crystal & system & functional & remark & result \\
\hline
hydroxylated monoclinic ZrO2(001), with 7.5 bridging OH per nm² & band of the bend of OH bonded to Mo and two Zr (the lower in wavenumber of 2 such; one mode per cell) at the reacting site after the step O-H* + MoO2Cl2 → O-MoO2Cl* + HCl, 1.1 nm² cell & PBEsol & not checked against measurements; the product may have lower forms; less sure, as it couples to atoms that were held & infrared intensity (per cell, field normal to the surface) 11 km/mol \\
the reactant complex of the gas-phase protolysis HfCl4 + (CH3)2NNH2 → Hf(CH3N(CH3)NH)Cl3 + HCl & singlet & ωB97X-D3(BJ) & - & H-Cl distance (bond that the reaction forms) 2.82 Å; H-Cl Mayer bond order (bond that the reaction forms) 0.00 \\
amorphous In-Zn oxide (In:Zn = 1:1) & In atom (bonded to 6 O; to 5 O without the defect; 2.75 Å from the defect) at interstitial H (charge -1; as a hydroxyl; nearest metals Zn at 2.5 Å, In at 2.6 Å, In at 2.8 Å, Zn at 2.8 Å and In at 3.5 Å) & r2SCAN & not checked against measurements; a learned potential made the glass; it may ionize in a larger cell; metals trap two of the electrons, and in HSE06 such forms are almost never as stable as charge +1; includes a lasting rearrangement of the glass; without the cell's charged background, about 0.2 eV higher per unit of positive charge; with the core hole its sign may differ & initial-state In 1s binding-energy shift (relative to its element's mean in the defect-free film) 0.05 eV; initial-state In 1s binding-energy shift (relative to the same atom without the defect) -0.19 eV \\
gas-phase abstraction Ru(EtCp)(dmpd) + F → Ru(cyclo[C(CH2CH2)CHCHCHCH])(dmpd) + HF & dmpd: 2,4-dimethylpentadienyl & PBE0-D3(BJ)//ωB97X-D3(BJ) & the same calculation in ωB97M-V missed its lab check on transition metals' reaction enthalpies & reaction enthalpy at 298 K -87.4 kJ/mol \\
a shorted capacitor of polar (Pca21) Hf0.5Zr0.5O2 (001) between RuAl(110) electrodes & 8 cation planes thick, ordered alloy, CsCl-type RuAl strained to fit the film, abrupt single-domain model, polarization counted from cubic fluorite, with 1/2 O removed and 1/2 F added for each outermost cation at its top interface, at the top electrode & r2SCAN+rVV10 & this method missed its lab check; includes any change in the interface's bonding & change in the electron barrier on polarization switching (pointing away from the electrode minus toward it) -0.73 eV; effective screening length -0.055 Å \\
hydroxylated monoclinic HfO2 (001) surface with a bridging-OH density of 7.6 nm⁻² & recoil ejection of O from the surface, O bonded to 3 Hf atoms of the slab and 2.22 Å lower than the highest atom, initial velocity along the outward normal, 1.06 nm² supercell, T = 0 K & r2SCAN+rVV10 on r2SCAN geometries & not checked against measurements & frozen-atom removal energy (to take neutral O far away with every atom frozen) 10.01 eV \\
interstitial O near the interface of SiO2 on the polar faces of Al0.25Ga0.75N & 0.5 Å into the amorphous SiO2 from interface 2, the N face, (000-1), of Al0.25Ga0.75N against SiO2, bonded to 1 Ga + 1 Si at charge +2, bonded to 1 Ga + 1 Si at charge -2 & HISS & one site in one model; shallow levels aren't counted; includes a wider rearrangement of the stack; the defect moves or rebonds away from this site; its depth differs with its charge & stable charge with the Fermi level at the VBM of Al0.25Ga0.75N 2 e; stable charge with the Fermi level at the CBM of Al0.25Ga0.75N -2 e \\
interstitial O at the interfaces of SiO2 on both polar surfaces of GaN & 0.2 Å into the GaN from interface 1, the Ga face, (0001), of GaN against SiO2, bonded to 2 Ga + 1 N at charge +2, bonded to 3 Ga at charge -2 & HSE06 & one site in one model & net spin moment (charge state +2) 2 μB; length of the O atom's shortest bond, to N (charge state +2) 1.245 Å; intrinsic atomic orbital (IAO) charge of the O atom (charge state +2) -0.18 e; largest Hirshfeld spin of one atom, on N (charge state +2) 1.02 μB \\
ZB GaN containing 8.33% beryllium and 8.33% silicon (cation basis) & 0 GPa, Ga40Be4Si4N48 quasirandom supercell, single configuration & HSE06 on r2SCAN+rVV10 geometries & not checked against measurements & energy relative to the wurtzite phase -5.5 meV per formula unit \\
non-crystalline Ga-Zn oxide of metal composition Ga:Zn = 1:1 & O atom (neighbours Ga at 1.84 Å (which has 4 O), Ga at 1.85 Å (4 O), Ga at 2.01 Å (5 O)), defect-free, melt-quenched sample 4, broadened by 1 eV, energy scale aligned to the experimental peak of ZnO & r2SCAN with a full core hole & such values missed their lab check; a learned potential made the glass & onset of the O K-edge absorption (where the cross-section reaches 0.25 Mb) 532.98 eV; centroid of the O K-edge absorption (over 528 to 548 eV) 538.74 eV; peak energy of the O K-edge absorption (1st of 2 peaks) 535.1 eV; peak energy of the O K-edge absorption (2nd of 2 peaks) 538.1 eV \\
GaN (gallium nitride) & Pt substituting for Ga (Pt(Ga)), charge state -1, 2 unpaired electrons, free-carrier scattering neglected, directionally averaged & r2SCAN + T-matrix and Boltzmann transport & this method missed its lab check on dopants that give free carriers; the defect's scattering is probably a little low; leaves out scattering by the defect's spin or reorientation; rough, as it's largely extrapolated to long waves & lattice thermal conductivity at 300 K (1e21 defects/cm³) 16.9 W/(m K) \\
bare β-Ga2O3(010) & N atom (bonded to 2 C and Hf, and to Ga of the surface; N-C 1.47 to 1.48 Å, N-Hf 2.52 Å, N-surface Ga 1.94 Å; one of 2 alike) of intact adsorbed Hf(NMe2)4, coverage 0.73 per nm² & HSE06 ΔSCF on r2SCAN+rVV10 geometries & not checked against measurements; the surface is metastable, as it has a lower form; partly dissociated, with a bond stretched by over 18%; a bond of the surface opens & core-level N 1s binding-energy shift (relative to N bonded to 2 C and Hf in gaseous Hf(NMe2)4) 1.49 eV \\
first TS of aqueous HF-mediated Hf-N bond cleavage in the oxidised Hf nitride surface model cluster HfF3-NH2 & 3 further explicit waters, etchant at 1 mol/L, a path on which the metal first binds the new group; at this point: Hf-F forms and H transfer & B3LYP-D4/C-PCM & - & Hf-N distance (bond to the leaving group) 2.360 Å; magnitude of the imaginary frequency 102 cm-1; Hf-F distance (forming bond) 2.738 Å; angle between the forming bond and the bond to the leaving group 129 degrees \\
non-crystalline In-Ga oxide of metal composition In:Ga = 1:5 & H atom (neighbours Ga at 1.58 Å (which has 4 O); nearest O at 2.60 and 2.62 Å) at an O vacancy with one H 2.1 Å away (charge 0; as H on metal; the missing O was bonded to 3 Ga; the metals nearest to the vacant site are Ga at 1.7 Å, Ga at 2.2 Å, Ga at 2.4 Å, Ga at 3.2 Å and Ga at 3.4 Å) & r2SCAN & a learned potential made the glass; this form is never the stable one in HSE06 & net s spin on the atom (in its PAW sphere) 0.010 electrons \\
non-crystalline Ga-Zn oxide of metal composition Ga:Zn = 1:5 & Zn atom (bonded to 4 O; 3.75 Å from the defect) at interstitial H (charge -1; as a hydroxyl; nearest metals Zn at 2.3 Å, Zn at 2.3 Å, Ga at 2.4 Å, Zn at 2.4 Å and Zn at 2.6 Å) & LAK on r2SCAN geometries & such values missed their lab check; a learned potential made the glass; it may ionize in a larger cell; metals trap two of the electrons, and in HSE06 such forms are almost never as stable as charge +1; the sign means little, as η is near 1 & quadrupole coupling C_Q of ⁶⁷Zn 29.4 MHz \\
amorphous-phase Zn2SiO4 & reaction Si-O + CH3OH → Si-OCH3 + H-O of one molecule with one Si-O bond, one Si–O site (1.58 Å) chosen for a low transition state, Si attacked and bonded to 4 O, O leaving and bonded to 1 Si and 1 Zn at 136° to the bond, at the saddle point of the reaction & r2SCAN+rVV10 & a learned potential made the glass; other bonds change too; the attacked bond doesn't fully break; a higher saddle may lie on the way & distance from the attacked Si to the leaving O 1.72 Å; distance from the attacked Si to the molecule's O 2.31 Å; distance from the molecule's O to the transferred H 1.74 Å; distance from the leaving O to the transferred H 0.99 Å \\